Formula; Space group; System; Method; Mean distance to the closest neighbouring atom [Å]; min. C–1NN distance [Å]; Longest C bond length in the first coordination shell [Å]
Sn4C3Ge; P3m1; -3.6% biaxial strain in the (11-20) plane, other dimensions held; rev-vdW-DF2; 2.206; 2.157; 2.209